Calculated properties

compound  case  functional  remark  free-surface segregation energy (interstitial, bulk NiSi₂ reference, solute on the NiSi₂ fracture face, negative = binding) [eV]
interstitial N at the coincidence interface of Si-terminated NiSi2(111) with O-terminated α-quartz SiO2(0001)  solute coverage 1 atom per 0.88 nm², 7:4 coincidence cell, 19.1° rotation, SiO₂ strained 2.4% and 2.4%  DFT (r2SCAN)  not checked against measurements; an idealized interface, with no sites tried inside the SiO2; the partner has distorted; may depend strongly on the coverage; the conductor would break within itself first; the bare oxygen-rich face may have a lower form  -2.43